First-principles data

We ran PBEsol on Ti$_4$VAl$_2$C$_3$ in R3m, no. 160 and found that its electronic density of states near the Fermi level (within about 0.4 eV) is 0.407 states/eV per atom.
We ran r2SCAN on the (100) surface of lanthanum titanium trioxide (LaTiO$_3$) in C2/m, no. 12 (13.1 Å slab) and found that its work function Φ is 1.65 eV.
When the (11$\bar{2}$0) surface of NiAs-type cobalt monoantimonide (7.6 Å slab) is calculated with LDA (remark: doubtful: it includes the strain energy of another functional's geometry), the surface energy σ is 1.76 J m-2.
We ran vdW-DF2 on lead incorporated on the bismuth sublattice (Pb$_\text{Bi}$) in NiBiF$_5$ in C2/c, no. 15 (sublattice concentration 1/4) (remark: not the ground state; doubtful: it includes the strain energy of another functional's geometry) and found that its energy of substitution is 0.92 eV.